Within r²SCAN, an O atom (bonded to 2 In and 1 Ga; to 3 In and 1 Ga without the defect; 3.10 Å from the defect) at an O vacancy holding one H (charge -1; as H on metal; the missing O was bonded to 3 In and 1 Zn; nearest metals In at 2.1 Å, Zn at 2.3 Å, In at 2.5 Å, In at 2.8 Å and Ga at 3.0 Å) in InGaZnO4 in the amorphous phase (remark: such values missed their lab check; a learned potential made the glass; it may ionize in a larger cell; metals trap two of the electrons, and in HSE06 such forms are almost never as stable as charge +1; includes a lasting rearrangement of the glass) is found to have a C_Q(¹⁷O) of 3.81 MHz and an asymmetry ηQ of the quadrupole coupling tensor of 0.66.
Within HSE06 on r2SCAN geometries, an O atom (neighbours In at 2.04 Å (which has 4 O), Zn at 2.13 Å (5 O), Zn at 2.14 Å (5 O), Zn at 2.15 Å (4 O); 2.78 Å from the defect) at an O vacancy holding one H (charge +1; as H on metal; the missing O was bonded to 1 In and 3 Zn; nearest metals In at 1.9 Å, Zn at 2.0 Å, Zn at 2.0 Å, Zn at 2.3 Å and Zn at 3.4 Å) in amorphous In-Zn oxide (In:Zn = 1:3) (remark: such values missed their lab check; a learned potential made the glass; includes a lasting rearrangement of the glass) is found to have a C_Q(¹⁷O) of 3.24 MHz and an asymmetry ηQ of the quadrupole coupling tensor of 0.78.
An O atom (bonded to 3 In; 3.57 Å from the defect) at an O vacancy holding one H (charge -1; as H on metal; the missing O was bonded to 2 In and 1 Ga; nearest metals In at 2.0 Å, In at 2.3 Å, Ga at 2.4 Å, Ga at 3.0 Å and Zn at 3.5 Å) in In-Ga-Zn oxide (amorphous, 3:1:2 metal atomic ratio) was studied in LAK on r2SCAN geometries (remark: such values missed their lab check; a learned potential made the glass; metals trap two of the electrons, and in HSE06 such forms are almost never as stable as charge +1), where its C_Q(¹⁷O) equals 5.31 MHz.
An O atom (bonded to 3 In and 1 Zn; 2.78 Å from the defect) at an O vacancy (charge 0; the missing O was bonded to 4 In; nearest metals In at 1.9 Å, In at 2.1 Å, In at 2.2 Å, In at 2.4 Å and Zn at 3.5 Å) in amorphous InZnO_x (In/Zn = 1/1) was studied in HSE06 on r2SCAN geometries (remark: such values missed their lab check; a learned potential made the glass; it may ionize in a larger cell), where its C_Q(¹⁷O) equals 2.46 MHz.
Within HSE06 on r2SCAN geometries, an O atom (bonded to 4 Zn; 2.93 Å from the defect) at an O vacancy holding one H (charge -1; as H on metal; the missing O was bonded to 1 Ga and 2 Zn; nearest metals Ga at 1.5 Å, Zn at 1.7 Å, Zn at 1.8 Å, Zn at 2.7 Å and Ga at 3.3 Å) in In-Ga-Zn oxide (amorphous, 1:3:6 metal atomic ratio) (remark: such values missed their lab check; a learned potential made the glass; metals trap two of the electrons, and in HSE06 such forms are almost never as stable as charge +1) is found to have a C_Q(¹⁷O) of 2.46 MHz.
Within HSE06 on r2SCAN geometries, an O atom (bonded to 3 Zn; to 1 Ga and 2 Zn without the defect; 2.70 Å from the defect) at an O vacancy (charge +2; the missing O was bonded to 1 In, 1 Ga and 1 Zn; nearest metals In at 2.2 Å, Ga at 2.5 Å, Zn at 2.7 Å, Zn at 3.0 Å and Ga at 3.8 Å) in amorphous In-Ga-Zn oxide (In:Ga:Zn = 1:3:2) (remark: such values missed their lab check; a learned potential made the glass; includes a lasting rearrangement of the glass) is found to have a C_Q(¹⁷O) of 5.90 MHz.
Within HSE06 on r2SCAN geometries, an O atom (bonded to 1 In, 1 Ga and 1 Zn at 1.89 to 2.08 Å) in In-Ga-Zn oxide (amorphous, 2:3:1 metal atomic ratio) (defect-free, melt-quenched sample 1) (remark: such values missed their lab check; a learned potential made the glass) is found to have a C_Q(¹⁷O) of 5.46 MHz.
An O atom (bonded to 2 In and 1 Zn; 2.61 Å from the defect) at an O vacancy holding two H (charge 0; as two H on metals; the missing O was bonded to 3 In; nearest metals In at 2.0 Å, In at 2.4 Å, In at 2.5 Å, In at 2.6 Å and In at 3.1 Å) in In-Ga-Zn oxide (amorphous, 5:1:6 metal atomic ratio) was studied in HSE06 on r2SCAN geometries (remark: such values missed their lab check; a learned potential made the glass; includes a lasting rearrangement of the glass), where its C_Q(¹⁷O) equals 5.30 MHz.
Within HSE06 on r2SCAN geometries, an O atom (bonded to 4 In; 2.87 Å from the defect) at an O vacancy holding two H (charge +2; as one H on metal and a hydroxyl; the missing O was bonded to 3 In and 1 Ga; nearest metals Ga at 1.7 Å, In at 2.3 Å, In at 2.6 Å, In at 2.9 Å and In at 3.3 Å) in In-Ga-Zn oxide (amorphous, 3:1:1 metal atomic ratio) (remark: such values missed their lab check; a learned potential made the glass) is found to have a C_Q(¹⁷O) of 3.56 MHz.
Within HSE06 on r2SCAN geometries, an O atom (bonded to 3 In and 1 Zn; 2.80 Å from the defect) at an O vacancy (charge 0; the missing O was bonded to 3 In and 1 Zn; nearest metals In at 1.7 Å, In at 1.8 Å, In at 2.7 Å, Zn at 2.7 Å and In at 3.6 Å) in In-Ga-Zn oxide (amorphous, 5:1:3 metal atomic ratio) (remark: such values missed their lab check; a learned potential made the glass) is found to have a C_Q(¹⁷O) of 2.75 MHz.
Within LAK on r2SCAN geometries, an O atom (bonded to 2 In and 1 Ga at 1.88 to 2.16 Å) in amorphous InGaO_x (In/Ga = 1/1) (defect-free, melt-quenched sample 2) (remark: such values missed their lab check; a learned potential made the glass) is found to have a C_Q(¹⁷O) of 3.78 MHz.
An O atom (bonded to 1 Ga and 3 Zn; 3.51 Å from the defect) at interstitial H (charge -1; as a hydroxyl; nearest metals Zn at 2.4 Å, Zn at 2.4 Å, Ga at 2.5 Å, Zn at 2.6 Å and Ga at 2.8 Å) in In-Ga-Zn oxide (amorphous, 4:2:3 metal atomic ratio) was studied in HSE06 on r2SCAN geometries (remark: such values missed their lab check; a learned potential made the glass; it may ionize in a larger cell; metals trap two of the electrons, and in HSE06 such forms are almost never as stable as charge +1), where its C_Q(¹⁷O) equals 3.95 MHz.